DFT results

| crystal | space group | theory | result |
|---|---|---|---|
| B2CaGa2O7 | R32, rhombohedral | r²SCAN shifted to the HSE06 gap | direct absorption edge (α = 1 μm⁻¹) 5.85 eV; calculated absorption onset relative to the band gap 0.09 eV; direct absorption edge (α = 10 μm⁻¹) 7.32 eV; 589 nm absorption coefficient due to k-conserving transitions 0.00 per μm; ideal solar cell efficiency for a 0.5 μm thick absorber with direct absorption only 0.0 % |
| Rh4Sn5 | Fmmm, orthorhombic | r²SCAN | C_abs/V of a small sphere in water (400–700 nm) 15 μm²/μm³; C_abs/V of a small sphere in water (700–1350 nm) 3.4 μm²/μm³ |
| ordered Ba0.5Sr0.5Y2O4 | Pmc2_1, orthorhombic | r²SCAN | Sr quadrupolar coupling constant CQ (absolute value) 19.7 MHz; highest Sr NQR frequency 3.19 MHz |
| Sn3BiAs4 | Cmmm | r²SCAN+rVV10 | mean Bader charge on tin atoms 0.74 e; mean Bader charge on bismuth atoms 0.66 e; mean Bader charge on arsenic atoms -0.72 e |
| MgP2Pt7Sb2 | I4/mmm, tetragonal | r²SCAN | per-atom electron population of the occupied P(3p) states 3.5; occupied P 3p band center relative to the Fermi level -4.85 eV |
| CoO9Ru2Sr3 | P-3m1, trigonal | r²SCAN+U | hole eff. mass (ab plane) 3.2 mₑ; hole effective mass along the c axis 3.9 mₑ |
| Fr4MnSb2Cl12 | R-3m | r²SCAN+U+rVV10 | volume per atom 31.5 Å^3/atom |
| C12H19Ga | P-1, triclinic | r²SCAN+rVV10 | 11 component of the elastic stiffness tensor in Voigt notation 16.4 GPa; 12 component of the elastic stiffness tensor in Voigt notation 6.2 GPa; 13 component of the elastic stiffness tensor in Voigt notation 7.6 GPa; 22 component of the elastic stiffness tensor in Voigt notation 18.0 GPa; 23 component of the elastic stiffness tensor in Voigt notation 5.8 GPa; 33 component of the elastic stiffness tensor in Voigt notation 21.0 GPa |